We ran r2SCAN+rVV10 on RbSb2S4 [P-1] and found that its field gradient Vzz (Rb) is -2.21 ×10²¹ V/m², its field gradient's asymmetry (Rb) is 0.54, its quadrupole coupling size (Rb) is 7.14 MHz and its highest NQR line (Rb) is 3.74 MHz. We ran r2SCAN+U on MnCo₂Na₂O₆ [C2/m] and found that its field gradient Vzz (Na) is -1.41 ×10²¹ V/m², its field gradient's asymmetry (Na) is 0.20, its quadrupole coupling size (Na) is 3.53 MHz, its highest NQR line (Na) is 1.78 MHz, its field gradient Vzz (Co) is -1.31 ×10²¹ V/m² and its field gradient's asymmetry (Co) is 0.80. When In₃Ag₂CuMg₃ [P6̄2m] is calculated with r2SCAN, the field gradient Vzz (Mg) is 0.30 ×10²¹ V/m², the field gradient's asymmetry (Mg) is 0.96, the quadrupole coupling size (Mg) is 1.45 MHz, the highest NQR line (Mg) is 0.386 MHz, the field gradient Vzz (Cu) is 1.98 ×10²¹ V/m² and the field gradient's asymmetry (Cu) is 0.00. When Au₃Ag₂F₆ [R3̄c] is calculated with r2SCAN, the field gradient Vzz (Ag) is -6.86 ×10²¹ V/m², the field gradient's asymmetry (Ag) is 0.00, the field gradient Vzz (F) is 19.4 ×10²¹ V/m² and the field gradient's asymmetry (F) is 0.16. We ran r2SCAN on FrPN₂ [C2/c] and found that its field gradient Vzz (Fr) is 11.5 ×10²¹ V/m², its field gradient's asymmetry (Fr) is 0.33, its field gradient Vzz (P) is -1.31 ×10²¹ V/m², its field gradient's asymmetry (P) is 0.27, its field gradient Vzz (N) is 4.70 ×10²¹ V/m² and its field gradient's asymmetry (N) is 0.42. We ran r2SCAN on RuVSc [Cmcm] and found that its field gradient Vzz (Sc) is -1.59 ×10²¹ V/m², its field gradient's asymmetry (Sc) is 0.41, its quadrupole coupling size (Sc) is 8.44 MHz, its highest NQR line (Sc) is 1.78 MHz, its field gradient Vzz (V) is -1.23 ×10²¹ V/m² and its field gradient's asymmetry (V) is 0.18. We ran r2SCAN+U on PuRhSr₂O₆ [P2₁/c] and found that its field gradient Vzz (Sr) is -4.40 ×10²¹ V/m², its field gradient's asymmetry (Sr) is 0.40, its quadrupole coupling size (Sr) is 32.5 MHz, its highest NQR line (Sr) is 5.34 MHz, its field gradient Vzz (Rh) is -1.11 ×10²¹ V/m² and its field gradient's asymmetry (Rh) is 0.01. We ran r2SCAN on Zr₄C₃P [P6₃/mmc] and found that its field gradient Vzz (P) is -1.46 ×10²¹ V/m² and its field gradient's asymmetry (P) is 0.00. When CaCoCuGe2 [I-4m2] is calculated with r2SCAN, the field gradient Vzz (Ge) is 7.58 ×10²¹ V/m², the field gradient's asymmetry (Ge) is 0.33, the quadrupole coupling size (Ge) is 35.9 MHz and the highest NQR line (Ge) is 5.93 MHz. When WHf₆Sb₂ [P6̄2m] is calculated with r2SCAN, the field gradient Vzz (W) is 17.1 ×10²¹ V/m², the field gradient's asymmetry (W) is 0.00, the field gradient Vzz (Sb) is -0.96 ×10²¹ V/m², the field gradient's asymmetry (Sb) is 0.00, the quadrupole coupling size (Sb) is 12.6 MHz and the highest NQR line (Sb) is 3.79 MHz. We ran r2SCAN on RuNi₂YB [P4/mmm] and found that its field gradient Vzz (Ru) is -8.21 ×10²¹ V/m², its field gradient's asymmetry (Ru) is 0.00, its quadrupole coupling size (Ru) is 91.3 MHz, its highest NQR line (Ru) is 27.4 MHz, its field gradient Vzz (B) is -0.26 ×10²¹ V/m² and its field gradient's asymmetry (B) is 0.00. We ran r2SCAN on CsSb₄F₁₃ [I4̄] and found that its field gradient Vzz (Cs) is -11.3 ×10²¹ V/m², its field gradient's asymmetry (Cs) is 0.00, its quadrupole coupling size (Cs) is 0.941 MHz, its highest NQR line (Cs) is 0.202 MHz, its field gradient Vzz (Sb) is -37.4 ×10²¹ V/m² and its field gradient's asymmetry (Sb) is 0.13. When Cs2RbTlO3 [C2/m] is calculated with r2SCAN+rVV10, the field gradient Vzz (Rb) is -5.75 ×10²¹ V/m², the field gradient's asymmetry (Rb) is 0.31, the quadrupole coupling size (Rb) is 18.6 MHz, the highest NQR line (Rb) is 9.44 MHz, the field gradient Vzz (Tl) is 32.2 ×10²¹ V/m² and the field gradient's asymmetry (Tl) is 0.33. When Bi₂AuSr₄Sb₂ [C2/m] is calculated with r2SCAN+rVV10, the field gradient Vzz (Sr) is 3.37 ×10²¹ V/m², the field gradient's asymmetry (Sr) is 0.69, the quadrupole coupling size (Sr) is 24.8 MHz, the highest NQR line (Sr) is 3.97 MHz, the field gradient Vzz (Bi) is 82.8 ×10²¹ V/m² and the field gradient's asymmetry (Bi) is 0.98. We ran r2SCAN+rVV10 on CuBiCs₂Br₆ [Fm3̄m] and found that its field gradient Vzz (Cs) is 0.00 ×10²¹ V/m², its field gradient Vzz (Bi) is 0.00 ×10²¹ V/m², its field gradient Vzz (Cu) is 0.00 ×10²¹ V/m², its field gradient Vzz (Br) is 29.3 ×10²¹ V/m², its field gradient's asymmetry (Br) is 0.00 and its quadrupole coupling size (Br) is 218 MHz. We ran r2SCAN on Cr2NiB2 [P4/mbm] and found that its field gradient Vzz (Cr) is 1.16 ×10²¹ V/m², its field gradient's asymmetry (Cr) is 0.70, its quadrupole coupling size (Cr) is 4.21 MHz, its highest NQR line (Cr) is 2.27 MHz, its field gradient Vzz (Ni) is -2.17 ×10²¹ V/m² and its field gradient's asymmetry (Ni) is 0.00.